the Ba–Re pair (neutral atoms, isolated) (lowest electronic state found, head-on collision, vs. center-of-mass energy) was studied in scalar-relativistic r2SCAN (remark: not checked against measurements), where its distance of closest approach (at 300 eV) equals 1.014 Å, its distance of closest approach (at 1000 eV) equals 0.762 Å and its distance of closest approach (at 3000 eV) equals 0.562 Å.
Within scalar-relativistic Hartree-Fock, the Mg–Pb pair (neutral atoms, isolated) (lowest electronic state found, head-on collision, vs. center-of-mass energy) (remark: not checked against measurements; lacks spin-orbit coupling, which matters here) is found to have a distance of closest approach (at 1 eV) of 2.226 Å, a distance of closest approach (at 3 eV) of 2.009 Å, a distance of closest approach (at 10 eV) of 1.690 Å, a distance of closest approach (at 30 eV) of 1.373 Å and a distance of closest approach (at 100 eV) of 1.065 Å.